Calculated properties

1. amorphous InGaZnO4 of low density (5.24 g/cm³), O atom (bonded to 2 In and 1 Ga; to 3 In and 1 Ga without the defect; 3.12 Å from the defect) at an O vacancy holding one H (charge +1; as H on metal; the missing O was bonded to 1 In, 2 Ga and 1 Zn; nearest metals Ga at 2.0 Å, Ga at 2.0 Å, Zn at 2.1 Å, In at 2.4 Å and Zn at 3.7 Å): HSE06 on r2SCAN geometries (remark: such values missed their lab check; a learned potential made the glass; the structure isn't a minimum in HSE06) oxygen-17 quadrupolar coupling C_Q 3.86 MHz